First-principles data

Compound  Symmetry  Case  Method  Remark  Result  measured
tetragonal Ba2SrRuO6  #87  -  r²SCAN  -  volume per atom 15.6 Å^3/atom  -
cubic MgTaCo2  #225  -  PET-OMat-S (machine-learned potential)  -  polycrystalline longitudinal elastic wave velocity v_l 5.244 km s⁻¹; polycrystalline transverse sound velocity 2.830 km s⁻¹; Debye temperature derived from elastic moduli 393.5 K  -
Ag2InGaS4  I-42m  -  SCAN  doubtful: it includes the strain energy of another functional's geometry  formation energy per atom -0.58 eV per atom  -
orthorhombic Co3Cu  #59  -  r²SCAN  -  net magnetic moment μ 1.37 μB/atom  -
Ge3Se4  C2/m  +0.8% biaxial strain in the (010) plane  r²SCAN  -  lattice parameter a 14.60 Å; b-axis lattice constant 3.736 Å; c 6.648 Å; D_calc 5.452 g/cc; average nearest-neighbor distance 2.639 Å; shortest Se–X distance (X in the first shell) 2.594 Å  -
trigonal GeBi2Sb2Te7  #156  -  r2SCAN+rVV10  -  volume per atom 32.7 Å^3/atom  -
Hf2PtSe3Te3  Cm  +0.8% uniaxial strain along [100]  rev-vdW-DF2  -  E(ε) − E(0) 0.119 meV/atom; tension-positive uniaxial stress 0.215 GPa  -
MgBe3Se4  P-43m  -3% biaxial strain in the (001) plane  GFN1-xTB (tight binding)  -  E(ε) − E(0) 14.32 meV/atom; mean in-plane stress (negative in compression) -4.242 GPa  -
orthorhombic ordered In0.75Al0.125Ga0.125Sb  #38  -  PBEsol  -  volume per atom 33.1 Å^3/atom  -
orthorhombic Li2AgSb  #38  -  PET-MAD-S 1.6 (machine-learned potential)  -  formation energy per atom -0.23 eV per atom  -
monoclinic Ba4SiI4  #12  -  PET-MAD-S 1.6 (machine-learned potential)  -  formation energy per atom -1.72 eV per atom  -
Al2Cu  I41/amd  -  SG4  -  calculated VBM–CBM gap 0.00 eV  Al2Cu (Al2Cu type, I4/mcm): band gap 0 eV (a metal, no gap)